Q: What does r2SCAN with HSE06 band edges give for the V_{S} defect in Cu2HgSnSeS3 (Cm) (2a site, fractional coordinates 0.89, 0, 0.77, growth limit where the defect forms most readily)?
A: The E_f(q = 0, E_F = E_VBM) is 0.60 eV and the E_f(q = -1, E_F = E_VBM) is 1.80 eV.

Task: estimate the r2SCAN result for the Mg4Pt3Au (100) surface (P4/mmm) (Mg (out of 4 Mg) termination above PtAu (out of Pt3Au) and 4 Mg).
Answer: E_vac − E_F 3.5 eV

Task: estimate the r2SCAN with HSE06 band edges result for the V_{O} defect in AgPtO2 (P2/m) (Wyck. pos. 2m, x/a = 0.27, y/b = 0, z/c = 0.37).
Answer: PL band width W(300 K) for hole capture by the -1 state 0.28 eV

Task: estimate the r2SCAN+rVV10 with HSE06 band edges result for the P_{S} defect in orthorhombic diantimony trisulfide (4c (0.38, 0.25, 0.56)).
Answer: no-phonon line energy for electron trapping by the defect in charge state 0 1.40 eV, relaxation energy for electron capture in charge state 0 0.45 eV, mean phonon energy ħω for electron capture at q = 0 19 meV, S (Huang–Rhys, lower bound) for e⁻ capture at q = 0 23.7, classical NMP barrier (e⁻ capture, initial charge state 0) 0.51 eV and E_em (radiative e⁻ capture, initial charge 0) 0.95 eV

Q: What does r2SCAN with HSE06 band edges give for the S_{Zn} defect in spinel zinc aluminum sulfide?
A: The transition level ε(-/2-) measured from the VBM is 2.56 eV and the transition level ε(-/2-) measured down from the CBM is 0.87 eV.

Task: estimate the HSE06 result for the Li_{Zn} defect in sodium zinc orthophosphate (P21/c) (remark: further charges may be stable).
Answer: transition level ε(0/-) measured from the VBM 0.83 eV and transition level ε(0/-) measured down from the CBM 5.04 eV

Q: What does HSE06 give for the Sc_{Hf}–Sc_{Hf} pair in ordered Hf0.5Zr0.5O2 (Pc) (alloy with ordered site occupancy) (remark: the host may rearrange around Sc_Hf–Sc_Hf(+1); shallow levels aren't counted)?
A: The maximum stable charge is 1 e.

Q: What does r2SCAN with HSE06 band edges give for interstitial O in Rb2WO4 (C2/m)?
A: The ZPL for capture of a valence-band hole (initial charge state -1) is 3.32 eV, the relaxation energy for hole capture in charge state -1 is 2.31 eV, the mean energy of the phonons coupled to hole capture by a centre of charge -1 is 24 meV, the lower-bound Huang-Rhys factor for capture of a hole by the defect with charge -1 is 94.3, the crossing-point barrier for nonradiative multiphonon hole capture by the center in charge state -1 is 0.11 eV and the luminescence peak if a centre of charge -1 captures a hole radiatively is 1.01 eV.